First-principles data

interstitial H solute at the [1-10] Σ11 (113) symmetric tilt grain boundary in C1 NiSi2, 1 solute atom per 0.72 nm² by r²SCAN (remark: not checked against measurements) => E_seg at the most stable site, relative to a bulk NiSi2 interstitial site (negative = bound) -1.22 eV
interstitial O at the metastable form of the coincidence interface of Si-terminated NiSi2(111) with N-terminated TiN(111), one solute per 0.88 nm² of interface, lattice-matched at 7:12 surface cells with a 10.9° twist, mismatch strain of -2.8% and -2.8% taken up by TiN by r²SCAN (remark: not checked against measurements; an idealized interface, with no sites tried inside the TiN; the clean interface may be only metastable) => E_seg at the most stable site, relative to a bulk NiSi2 interstitial site (negative = bound) -1.59 eV